{"formula": "silicon (Si)", "sg": "Fd-3m", "case": "tantalum on the silicon site at the undissociated 60° dislocation, Burgers vector 1/2⟨110⟩, line along ⟨110⟩, glide plane (111), core structure: glide set, with a 5/7 ring and its core atoms paired along the line, one defect per 15.4 Å of line", "xc": "dielectric-dependent r2SCAN hybrid on r2SCAN geometries", "remark": "the same calculation in r2SCAN missed its lab check", "binding energy to the dislocation (positive if they attract, Fermi level at mid-gap, charge +1 at the core and 0 in the bulk) [eV]": 1.75}
{"formula": "a-SiOCN containing 11 at.% H (Si40O40N18C10H14 cell)", "case": "reaction Si-C + HBr → Si-Br + H-C of one molecule with one Si-C bond, at one 1.98 Å bond picked for a low transition state and for a low product, with the attacked Si bonded to 2 O, 1 N and 1 C, and the leaving C to 2 H and 2 Si at angles of 97°, 109° and 140° to the bond, before the molecule comes", "xc": "r2SCAN+rVV10", "remark": "the glass is a bond-switching model", "Bader charge of the attacked Si [e]": 3.04, "Bader charge of the leaving C [e]": -1.33}